Computed values

NaAlP (C2/m) was studied in r²SCAN, where its volume equals 21.6 Å³/atom. ZrCu6Zn6 (Immm) was studied in r²SCAN, where its interband ε2 (3 eV) equals 10 and its interband ε2 (5 eV) equals 6.9. KAg2SbS4 (I-42m) was studied in r2SCAN+rVV10, where its electrons per atom (filled shells, Sb 5p) equals 2.5, its electrons per atom (filled shells, S 3p) equals 4.8 and its band centre from the valence band top (filled shells, S 3p) equals -3.29 eV. Within r²SCAN, TiTa2Ru5B2 (P4/mbm) is found to have a unscreened plasma energy of free electrons of 2.56 eV, a least unscreened plasma energy over polarisations of 1.49 eV, a lowest plasmon of 15.11 eV, a sunlight absorbed by an opaque piece of 47 %, a daylight through a 10 nm film of 12 % and a width of hyperbolic range of 0.00 eV. NaLi2AuO2 (Pnnm) was studied in r²SCAN, where its energy above hull equals 15 meV/atom, its cohesive energy equals 3.67 eV/atom, its density equals 6.02 g/cm³ and its formation energy with spin-orbit coupling equals -1.444 eV/atom. Within r²SCAN, Zr5Ge3P (P63/mcm) is found to have a field gradient Vzz (Ge) of 7.58 ×10²¹ V/m², a field gradient's asymmetry (Ge) of 0.79, a quadrupole coupling size (Ge) of 35.9 MHz, a highest NQR line (Ge) of 5.67 MHz, a field gradient Vzz (P) of 3.71 ×10²¹ V/m² and a field gradient's asymmetry (P) of 0.00. CoGe (P6/mmm) was studied in r²SCAN, where its reflectance (450 nm) equals 40 %, its reflectance (550 nm) equals 46 %, its reflectance (633 nm) equals 59 % and its reflectance (650 nm) equals 59 %. Within r²SCAN, Ni2ZnAl (Fm-3m) is found to have a mean Bader charge (Ni) of -0.99 e, a mean Bader charge (Zn) of 0.17 e and a mean Bader charge (Al) of 1.82 e. Within r2SCAN+rVV10, La3PS2 (Immm) is found to have an interband ε2 (0.5 eV) of 7.5, an interband ε2 (0.75 eV) of 1.7, an interband ε2 (1 eV) of 0.73, an interband ε2 (1.25 eV) of 0.60, an interband ε2 (1.5 eV) of 0.54 and an interband ε2 (2 eV) of 1.0. Within r²SCAN, GdUIr2 (P2_1/m) is found to have a volume of 21.4 Å³/atom. Within r²SCAN, Ca3Sc2ZrAs6 (C2/m) is found to have a colour CIELAB (L*) of 68, a colour CIELAB (a*) of -5, a colour CIELAB (b*) of 13 and a colour CIELAB (C*) of 14. Rh2ZnSn4 (R-3m) was studied in r²SCAN, where its mean Bader charge (Rh) equals -0.97 e, its mean Bader charge (Zn) equals 0.18 e and its mean Bader charge (Sn) equals 0.44 e.